DFT (PBEsol) predicts that a nickel substitutional on iridium (NiIr) in SrIr2Zn [R-3m, #166] (1 out of 16) has a density of states within about 0.4 eV of the Fermi level of 0.670 states/eV per atom.
DFT (r2SCAN) predicts that a zinc substitutional on tungsten (ZnW) in D019 WCo3 (16.7% Zn-doped) has a density of states within about 0.4 eV of the Fermi level of 0.774 states/eV per atom, a spin polarisation near the Fermi level of -36.32 %, a net spin moment of the cell of 10.21 μB and a largest spin moment on one atom of 0.919 μB.
r²SCAN+rVV10 predicts that the neutral copper vacancy (VCu) (9-fold site) in La3Cu3Al [P2_1/m, #11] (simulation box of 28 atoms) has a density of states within about 0.4 eV of the Fermi level of 0.855 states/eV per atom.
DFT (r2SCAN) gives a palladium substitutional on gold (PdAu) in beta-Ti3Au (1 out of 16) a density of states within about 0.4 eV of the Fermi level of 1.000 states/eV per atom.
DFT (PBEsol) predicts that Sc8Se3S4 [C2/m, #12] has a density of states within about 0.4 eV of the Fermi level of 0.506 states/eV per atom.
TASK gives a gold substitutional on nickel (AuNi) in Mg2Sc3Ni3 [P6_3/mcm, #193] (1 out of 12) a density of states within about 0.4 eV of the Fermi level of 0.702 states/eV per atom.
DFT (r2SCAN) gives a neutral Zn vacancy in BaMgAu2Zn2 [C2/m] (24-atom cell) a density of states within about 0.4 eV of the Fermi level of 0.419 states/eV per atom.
r²SCAN+rVV10 predicts that a nickel substitutional on copper (NiCu) in Pt7Cu2 [P-31m, #162] (1 out of 6) has a density of states within about 0.4 eV of the Fermi level of 0.995 states/eV per atom, a spin polarisation near the Fermi level of -4.77 % and a largest spin moment on one atom of 1.269 μB.
OFR2 gives B substituting for C (site 1 of 3) in Ti2W2AlC3 [P63mc] (16.7% B) a density of states within about 0.4 eV of the Fermi level of 0.260 states/eV per atom.
optB88-vdW predicts that Hf2TiN3 [P21/m] has a density of states within about 0.4 eV of the Fermi level of 0.353 states/eV per atom.
HSE12s predicts that Ca2YAu3 [Cmmm, #65] has a density of states within about 0.4 eV of the Fermi level of 0.530 states/eV per atom.
hybrid DFT (HSE06) gives an iridium substitutional on cobalt (IrCo) (site 1 of 4) in Fe6Co4PtNi [P4mm, #99] (25% Ir-doped) a density of states within about 0.4 eV of the Fermi level of 0.270 states/eV per atom, a spin polarisation near the Fermi level of -25.07 %, a net spin moment of the cell of 27.88 μB and a largest spin moment on one atom of 3.534 μB.
DFT (PBEsol) predicts that the neutral titanium vacancy (VTi) in TiAl3 [P6_3/mmc, #194] (simulation box of 48 atoms) has a density of states within about 0.4 eV of the Fermi level of 0.532 states/eV per atom.
hybrid DFT (HSE06) gives an indium substitutional on aluminum (InAl) in LaGaAl [P6_3/mmc, #194] (1 out of 8) a density of states within about 0.4 eV of the Fermi level of 0.447 states/eV per atom.
hybrid DFT (HSE06) predicts that Sc2InAlC [P4/mmm, #123] has a density of states within about 0.4 eV of the Fermi level of 0.158 states/eV per atom, a shear modulus (Hill average) of 88.00 GPa, a Young's modulus (Hill average) of 209.0 GPa, an elastic constant C11 of 232.7 GPa, an elastic constant C12 of 22.46 GPa and an elastic constant C13 of 74.51 GPa.
DFT (PBEsol) gives Cd substituting for Ga (site 2 of 2) in Ga3AlSb4 [I222] (1 in 9) a density of states within about 0.4 eV of the Fermi level of 0.389 states/eV per atom.
rVV10 gives V substituting for Ta (site 4 of 4) in Ta4MoS10 [R3m] (25% V) a density of states within about 0.4 eV of the Fermi level of 0.491 states/eV per atom, a spin polarisation near the Fermi level of -8.54 %, a net spin moment of the cell of 0.903 μB and a largest spin moment on one atom of 0.837 μB.
DFT (PBEsol) predicts that a neutral gallium interstitial (Ga(i)) in La2Au4Ga3Sb [P-4m2, #115] (simulation box of 30 atoms) has a density of states within about 0.4 eV of the Fermi level of 0.454 states/eV per atom.
DFT (r2SCAN) predicts that neutral interstitial hydrogen (H(i)) in La2Cr2C3 [C2/m, #12] (simulation box of 28 atoms) has a density of states within about 0.4 eV of the Fermi level of 0.638 states/eV per atom.
r²SCAN+D4 predicts that the neutral gold vacancy (VAu) (site 2 of 3) in Au5In [P2/m, #10] (simulation box of 36 atoms) has a density of states within about 0.4 eV of the Fermi level of 0.293 states/eV per atom.
HISS gives RuCo2Ni2RhAl6 [Pmm2, #25] a density of states within about 0.4 eV of the Fermi level of 0.202 states/eV per atom, a spin polarisation near the Fermi level of 12.52 % and a largest spin moment on one atom of 1.431 μB.
OFR2 gives the neutral barium vacancy (VBa) in Ba2Ag6As5 [I4/mmm, #139] (simulation box of 26 atoms) a density of states within about 0.4 eV of the Fermi level of 0.301 states/eV per atom.
r²SCAN+SOC gives a cadmium substitutional on magnesium (CdMg) in MgHfNiZn [F-43m, #216] (1 out of 8) a density of states within about 0.4 eV of the Fermi level of 0.484 states/eV per atom.
N12 gives Au substituting for Co in CoCuIn [Cmcm] (1 in 8) a density of states within about 0.4 eV of the Fermi level of 0.711 states/eV per atom, a spin polarisation near the Fermi level of -5.20 %, a net spin moment of the cell of 1.1 μB and a largest spin moment on one atom of 1.233 μB.
HSEsol gives Sc3Pd2In4 [P-6] a density of states within about 0.4 eV of the Fermi level of 0.285 states/eV per atom.
mBEEF predicts that neutral interstitial boron (B(i)) in Sc2AlSi2 [P4/mbm, #127] (simulation box of 30 atoms) has a density of states within about 0.4 eV of the Fermi level of 0.348 states/eV per atom.
DFT (r2SCAN) predicts that a phosphorus substitutional on arsenic (PAs) (site 2 of 2) in La6GeAs3S2 [P-1, #2] (1 out of 9) has a density of states within about 0.4 eV of the Fermi level of 0.258 states/eV per atom.
r²SCAN+SOC gives Au6In5Bi [R32, #155] a density of states within about 0.4 eV of the Fermi level of 0.353 states/eV per atom.
DFT (PBEsol) gives neutral antisite hafnium on the tellurium sublattice (HfTe) in HfTe [P-6m2, #187] (simulation box of 36 atoms) a density of states within about 0.4 eV of the Fermi level of 0.393 states/eV per atom.
DFT (r2SCAN) gives WCo2Ga [P4/mmm, #123] a density of states within about 0.4 eV of the Fermi level of 0.546 states/eV per atom.
DFT (r2SCAN) predicts that neutral antisite gold on the selenium sublattice (AuSe) in AuTeSe [P2/c, #13] (simulation box of 24 atoms) has a density of states within about 0.4 eV of the Fermi level of 0.292 states/eV per atom.
DFT (PBEsol) gives neutral antisite aluminum on the manganese sublattice (AlMn) in MnCoPtAl [F-43m, #216] (simulation box of 32 atoms) a density of states within about 0.4 eV of the Fermi level of 0.348 states/eV per atom, a spin polarisation near the Fermi level of 24.08 %, a net spin moment of the cell of 36 μB and a largest spin moment on one atom of 3.320 μB.